CsSnI3 (Cmcm, orthorhombic) by r²SCAN+rVV10 → E_form -1.06 eV/atom
LiVPO4 (Cmcm) by r²SCAN+U → maximum local moment m_max 2.26 Bohr magnetons, Js 0.00 T, FM stabilisation energy against the most favourable competing order -85 meV per magnetic atom
BaPbV2O6 (I4mm) by DFT (r2SCAN) → compression modulus 64 GPa
Ba2Fe5O8(BO3) (P3, trigonal) by hybrid DFT (HSE06) → maximum local moment m_max 4.03 Bohr magnetons, Js 0.23 T, FM stabilisation energy against the most favourable competing order -238 meV per magnetic atom
Cr2Th3P2O4 (I4/mmm, tetragonal) by hybrid DFT (HSE06) → electronic band gap at the HSE06 level 0.10 eV
Yb2CuAgSb2 (P3m1, trigonal), no spin by DFT (r2SCAN) → density ρ 9.17 g/cm^3, E_coh per atom 3.40 eV/atom, DOS at the Fermi level 0.198 per eV per atom
LuScIrPt (F-43m, cubic) by DFT (PBE) → magnetic moment per atom 0.00 Bohr magnetons per atom
CaCoF5 (C2/c, monoclinic) by r²SCAN+U → volume 14.2 Å³/atom
Bi2GeTeO8 (P-1, triclinic) by hybrid DFT (HSE06) → theoretical smallest direct gap 4.22 eV
BC4 (R-3m, rhombohedral) by DFT (PBE) → E_form 0.28 eV/atom
Ta4AlGe (P4/mcc) by DFT (PBE) → magnetic moment per atom 0.00 Bohr magnetons per atom
LiPtIn2 (Fm-3m, cubic) by DFT (PBE) → magnetic moment per atom 0.00 Bohr magnetons per atom
Co3VSe4 (P-43m, cubic) by DFT (r2SCAN) → density ρ 5.21 g/cm^3, decomposition energy (negative if stable) 113 meV atom⁻¹, E_coh per atom 4.01 eV/atom, DOS at the Fermi level 0.36 per eV per atom
Li2FeO2 (Immm, orthorhombic) by DFT (r2SCAN) → density ρ 3.33 g/cm^3, decomposition energy (negative if stable) 58 meV atom⁻¹, E_coh per atom 4.47 eV/atom
MnTiO4 (Pmn21, orthorhombic) by DFT (r2SCAN) → volume 9.8 Å³/atom
CsNbBr3 (P63/mmc, hexagonal) by hybrid DFT (HSE06) → E_form -1.37 eV/atom
MnNi6Ge4Si2 (P6/mmm, hexagonal) by PET-OMat, harmonic, on a structure that the potential relaxed and DFT didn't → lowest Γ-point optical phonon frequency from a machine-learned potential (negative if imaginary) 17 1/cm, ω_max(Γ) (MLIP, no LO-TO splitting) 426 1/cm, lowest cell-doubling zone-boundary phonon frequency (MLIP, imaginary modes shown as negative) 19 1/cm, frequency of the most unstable phonon mode with a machine-learned interatomic potential (negative, or 0 if all modes are stable) 0 1/cm, upper limit of the phonon spectrum predicted by an ML potential 426 1/cm, ⟨ωph⟩ (ML potential) 184 1/cm
HgPSe3 (P-31m, trigonal) by r²SCAN+rVV10 → magnetic moment per atom 0.00 Bohr magnetons per atom
GeSiTe3 (C2/m) by vdW-DF3-opt2 → E_form 0.05 eV/atom
Mn2Cr2VSe6 (R-3) by DFT (r2SCAN) → magnetic moment per atom 1.18 Bohr magnetons per atom
Cs2LiFeO4 (I-4m2) by DFT (r2SCAN) → maximum local moment m_max 2.07 Bohr magnetons, Js 0.00 T, FM stabilisation energy against the most favourable competing order -1 meV per magnetic atom
SrCuP (P63/mmc, hexagonal) by DFT (PBE) → density ρ 4.80 g/cm^3, decomposition energy (negative if stable) -125 meV atom⁻¹, E_coh per atom 3.71 eV/atom, DOS at the Fermi level 0.09 per eV per atom
LaTa5B4C2 (Pmmm, orthorhombic), no spin by DFT (PBE) → volume 12.6 Å³/atom
CoF4 (P21/c, monoclinic) by PBE+U (remark: the magnetic order is undecided) → maximum local moment m_max 2.21 Bohr magnetons, Js 0.47 T, FM stabilisation energy against the most favourable competing order 0.0 meV per magnetic atom